With r2SCAN ΔSCF on r2SCAN+rVV10 geometries, we obtain for a surface Ti atom (bonded to 5 O, and to O of the adsorbate; 2.5 Å below the adsorbate-free surface's top heavy atom) beside intact adsorbed EtOH on chlorinated rutile TiO2(110), with 2.6 terminal Cl and 2.6 bridging Cl per nm² (coverage 0.87 per nm²) (remark: its lab check passed, but had no case like this; its calibration, in a metal, may not carry over; less sure, as electrons probably drifted into a level that the hole pulls down; less sure for a transition metal in a compound) a BE(Ti 2p3/2) relative to E_vac of the surface prior to adsorption (single-line experimental calibration) of 464.46 eV.